DFT results

## MoNbCN (R3m), at 6 GPa
PBE results
density of states within about 0.2 eV of the Fermi energy: 0.383 states/eV per atom
⟨vF⟩: 5.322 10⁵ m/s

## Co2MoVP4 (P-6m2, No. 187), under uniaxial strain of +3% in the [0001] direction
rSCAN results
density of states within about 0.2 eV of the Fermi energy: 0.406 states/eV per atom